First-principles data

[r2SCAN] indium gallium oxide (amorphous, 2 In per 1 Ga), O atom (bonded to 1 In and 2 Ga at 1.82 to 2.08 Å), defect-free, quenched sample 7 (remark: such values missed their lab check; a learned potential made the glass): ¹⁷O QCC (C_Q) = 6.00 MHz, quadrupolar asymmetry = 0.38
[r2SCAN on r2SCAN+rVV10 geometries] hydroxylated monoclinic HfO2(-111), with 2.3 terminal OH, 2.3 bridging OH and 2.3 H2O per nm², surface Hf atom (bonded to 6 O, and to N of the adsorbate; 1.9 Å below the adsorbate-free surface's top heavy atom) beside reacted Hf(NEtMe)4 (turned into C12H33HfN4 (with H from the slab, on Hf and O)), coverage 0.76 per nm² (remark: other products may be lower): Hf Bader charge (ground state) = 2.65 e, Bader atomic charge q(Hf) in the core-hole final state, hole charge counted = 2.75 e